Calculated properties

Cd2SeTe (space group P3m1); LDA (remark: doubtful: the gap is so narrow that the bands may be crossed or inverted); calculated smallest direct gap 0.102 eV
orthorhombic MgGeN2 (space group #33), -2.25% biaxial strain in the (001) plane; PET-OMAD-S (machine-learned potential); average volume per atom 11.4 A^3/atom
PtNi7Si8 (space group Cm), at 7.5 GPa; PBE; average volume per atom 12.1 A^3/atom
RuNiGeSi (space group #11); PBE; DOS near EF (about ±0.2 eV) 0.345 states/eV per atom
Ge3Sn (space group #11), +0.8% biaxial strain in the (001) plane; r2SCAN; calculated energy band gap 0.00 eV
MnFePtPd (space group #65), -2% biaxial strain in the (001) plane; SevenNet-0 (machine-learned potential) (remark: doubtful: it relaxed to a cell whose proportions differ from the given one's by over 8%); average volume per atom 12.8 A^3/atom
BaCu3Ga4 (space group #123); WC; calculated energy band gap 0.00 eV
Ti2SiGeO8 (space group #44); rigid-ion Morse (force field); softest optical mode frequency at q = 0 (negative if unstable) 166.9 1/cm
Hf2V2Si3Ge (space group #6); SevenNet-l3i5 (machine-learned potential); K0 139 GPa
Al2NP (space group #156), -1% biaxial strain in the (0001) plane; r2SCAN; strain energy 2.535 meV/atom; half-trace of the in-plane stress tensor (compression negative) -2.668 GPa
Sc2BiFeO6 (space group #8); LAK; largest local magnetic moment (spin contribution) 4.032 Bohr magnetons
CoNiSi4 (space group P4/mmm), +1% biaxial strain in the (001) plane; SevenNet-0 (machine-learned potential); strain energy 0.586 meV/atom; half-trace of the in-plane stress tensor (compression negative) 0.792 GPa